Computed values

r2SCAN+rVV10 gives EtSH adsorbed on bare RuO2(110) (coverage 0.85 per nm², intact) (remark: the slab's magnetism is unchecked; the slab's magnetism is probably much exaggerated; at best metastable, as a reacted form is lower in r2SCAN+rVV10) a shortest S(adsorbate)-Ru(surface) bond length of 2.43 Å, a closest H···O hydrogen-bonding contact, adsorbate S-H as donor of 2.12 Å, a largest change in d(S–H) from the free to the adsorbed molecule of 0.015 Å and a largest change in d(C–H) from the free to the adsorbed molecule of 0.014 Å.

B3LYP-D4/C-PCM with no outer waters gives the aqueous species Au(CH₄N₂S)₂⁺ (linear, singlet, ligand bound by 2 S; ligand, in any protonation state: thiourea) a harmonic frequency of the highest-energy normal mode of 3670 1/cm.

ωB97M-V//PBE0-D3(BJ) predicts that the gas-phase reaction [In(NHtBu)3]2 → 2 In(NHtBu)3 (remark: not checked against measurements) has a dissociation enthalpy ΔH at 298 K of 216.2 kJ/mol, a Gibbs free energy change of the reaction at 298 K and 1 bar of 140 kJ/mol, a Gibbs free energy change of the reaction at 500 K and 1 bar of 87 kJ/mol and a Gibbs free energy change of the reaction at 700 K and 1 bar of 35 kJ/mol.

transition-state theory on rev-vdW-DF2//r2SCAN+rVV10 gives the reaction O-H* + HfCp(OMe)3 → O-Hf(OMe)3* + CpH (HfCp(OMe)3 = (cyclopentadienyl)trimethoxohafnium) on hydroxylated monoclinic ZrO2(-111), with 4.5 bridging OH per nm² (1.33 nm² cell, gas at 10 Pa) (remark: this method missed its lab check on sticking probabilities) a common logarithm of the rate coefficient for the reverse process (per second) at 250 °C of 6.0 and a log10 of the reaction probability at 250 °C of 0.0.

HSE06 gives the +2 charge state of the peroxide created when holes self-trap in amorphous 4:2:3 In-Ga-Zn oxide (on atoms within a few angstroms of one oxygen site at the valence band top, originally bonded to zinc at 1.93 and 2.02 Å and indium at 2.06 Å) (remark: a learned potential made the glass; not checked against measurements, and a related check on crystals missed; a single hole may be bound too weakly; one site in one model) an effective correlation energy U_eff of -0.25 eV.

optB86b-vdW on r2SCAN geometries predicts that Nb diffusion by exchange with a vacancy in Al₃Sc [Pm3̄m] (substitutional on the Al site, paired with V_Al) (remark: not checked against measurements) has a solute–vacancy binding enthalpy at 0 K (positive when the pair is bound) of 0.07 eV.

RPBE predicts that the V vacancy on Al/V-terminated D022 Al3V(112) (non-reconstructed surface) (remark: not checked against measurements; uses lower magnetic states in which it wasn't relaxed; this ideal face wouldn't be stable in equilibrium) has an E_f,eff (300 °C, stoichiometric bulk reference) of 0.20 eV.

DD-PBE0 on HSE06 geometries predicts that Hf-site Si (Si_{Hf}) in ordered Hf₀.₅Zr₀.₅O₂ [Pc] (polar orthorhombic phase, Hf and Zr in alternate (001) planes, charge +1, spin 1/2, about C1 symmetry, nucleus: Hf with 7 O at 2.04 to 2.22 Å, 2.04 Å from the atom with the most spin) has a local spin population from Voronoi analysis of -0.017 electrons.

r2SCAN gives bismuth-doped GaAs (F-43m) with a dopant concentration of 6.9×10²⁰ atoms/cm³ (3.12% of the arsenic replaced) (neutral dopants on a regular lattice, r2SCAN cell of the dopant-free crystal) (remark: not checked against measurements) a calculated strain-induced band-gap shift (dopant lattice strain only) of -0.089 eV.

r2SCAN ΔSCF on r2SCAN+rVV10 geometries gives a surface Ge atom (bonded to H, Si and Ge, and to O of the adsorbate; level with the adsorbate-free surface's top heavy atom) beside reacted O3 (split into O (on Si) and O2 (on Ge and Si)) on Si₀.₅Ge₀.₅(100)-(2×1):H with one H per dimer atom (0.82 nm⁻² coverage) (remark: one random arrangement of the alloy; a 3p hole stands in for the 3d one; other products may be lower) a Ge 3d5/2 core ionization energy (relative to the vacuum level of the surface with no adsorbate, calibrated using one experimental peak) of 34.49 eV, a germanium 3d5/2 core-electron binding energy shift (ΔCEBE) from the same level in the substrate of 0.85 eV, an initial-state contribution to the Ge 3d5/2 core-level shift relative to the substrate peak of 0.39 eV and a ΔBE_final(Ge 3d5/2) vs. substrate peak of 0.46 eV.

r2SCAN + T-matrix gives Al-site Gd (Gd_{Al}) in corundum (Al₂O₃) (neutral charge state) (remark: not checked against measurements) a resonant frequency of phonon–defect scattering of 3.0 THz.

r2SCAN-D4/SMD//B3LYP-D4 predicts that the aqueous cleavage of the Si-P bond of SiH2(OH)-PH2 (a cluster model of phosphorus-doped silicon) by HF (microsolvated by 3 extra waters, 1 mol/L etchant, associative route) (remark: this method missed its lab check; the change with temperature is unreliable) has a base-10 logarithm of the per-bond Eyring rate in s⁻¹ at 80 °C and an etchant concentration of 1 mol L⁻¹ of 4.4.

LAK gives interstitial H in a Ti₃AlC(001)/a-HfO₂/Ti₃AlC(001) stack (N = 7.2×10¹³ cm⁻², 0.9 Å from the electrode's outermost plane at interface 1) (remark: one site in one model; only its sign was checked against measurements) a change in electron barrier height, ΔΦB,n (positive = higher EWF) of 0.05 eV.

optB88-vdW on rev-vdW-DF2 geometries gives an ordered monolayer of the carboxylic acid C13H26O2 (R-COOH → RCOO* + ½ H2, R = dodecyl) on pristine Ru(0001) (remark: this kind of calculation missed its lab check) a packing density with the lowest energy per molecule among 3.97, 4.54 and 5.29 of 4.54 molecules/nm².

PBEsol ΔSCF on r2SCAN+rVV10 geometries gives an O atom (bonded to C, and to Cu of the surface) of intact adsorbed EtCOOH on pristine Cu(111) (1.14 nm⁻² coverage) (remark: its lab check passed, but had no case like this) a BE(O 1s) relative to the Fermi edge with single-line experimental calibration of 532.19 eV.

r2SCAN+rVV10 gives hydroxylated wurtzite ZnO(0001) (5.6 bridging OH/nm²) following adsorption of 1.8 HF/nm² (surface area of 1.08 nm² per cell) (remark: a rebuilt layer, which a real surface needn't reach; the polar slab has an unscreened field) an energy of the highest occupied electronic state in the slab's upper half, with the vacuum level at zero of -5.42 eV and a lowest empty level of the top half of the slab, measured from vacuum of -3.78 eV.